DFT results

## an As dangling bond (backed by one As, one Ga and one In) with S in place of the As near the interface of Al2O3 on As-terminated In0.5Ga0.5As(001), 0.9 Å into the In0.5Ga0.5As from interface 1, the upper As-terminated (001) face of In0.5Ga0.5As against Al2O3
HISS results
remark: one site in one model; shallow levels aren't counted; includes a wider rearrangement of the stack
stable defect charge at EF − EV = 0, with EV that of In0.5Ga0.5As: 0.00 e
stable charge state at the CBM of In0.5Ga0.5As: -2 e